DFT results

AlC$_2$SnZr$_4$ (space group P$\bar{6}$m2) by r²SCAN → density of electronic states at ε$_F$ 0.31 per eV per atom
As$_2$CaNi$_2$Sc (space group P6$_3$/mmc) by r²SCAN → density of electronic states at ε$_F$ 0.39 per eV per atom
Zr4GaSnN2 (space group P-6m2) by r²SCAN → density of electronic states at ε$_F$ 0.41 per eV per atom
BGa$_2$Pt$_6$ (space group Fm$\bar{3}$m) by r²SCAN → density of electronic states at ε$_F$ 0.49 per eV per atom